formula & symmetry & system & functional & remark & optical absorption edge taken at α = 1 μm⁻¹ [eV] \\
\hline
LaZn$_{2}$NbN$_{4}$ & I$\bar{4}$2m, tetragonal & - & r2SCAN with independent particles and HSE06's gap, where absorption reaches 1 per μm & by direct transitions alone, 1.06 eV above the indirect gap & 3.55 \\
GdAu3O6 & I41/a & gap: HSE06, wavelength: 1064, thickness: 500 & r2SCAN with independent particles and HSE06's gap, where absorption reaches 1 per μm & 0.39 eV above the gap & 3.29 \\
Cu$_{4}$Ge$_{2}$HI$_{4}$Br & P$\bar{3}$m1, trigonal & - & r2SCAN with independent particles and HSE06's gap, where absorption reaches 1 per μm & - & 1.34 \\
ZnSnO2 & Pca21 & - & r2SCAN with independent particles and HSE06's gap, where absorption reaches 1 per μm & by direct transitions alone, 0.09 eV above the indirect gap & 3.27 \\
Sn$_{4}$W$_{7}$S$_{14}$Cl$_{8}$ & P3, trigonal & - & r2SCAN+rVV10 with independent particles and HSE06's gap, where absorption reaches 1 per μm & by direct transitions alone, 0.10 eV above the indirect gap & 2.29 \\
CdZnSi2As4 & I-4 & - & r2SCAN with independent particles and HSE06's gap, where absorption reaches 1 per μm & - & 1.90 \\
DyTaN$_{2}$Se & P3m1, trigonal & - & r2SCAN with independent particles and G0W0's gap, where absorption reaches 1 per μm & by direct transitions alone, 0.96 eV above the indirect gap & 2.44 \\
Ca$_{2}$Hf$_{5}$O$_{12}$ & P1, triclinic & - & r2SCAN with independent particles and HSE06's gap, where absorption reaches 1 per μm & by direct transitions alone, 0.14 eV above the indirect gap & 6.41 \\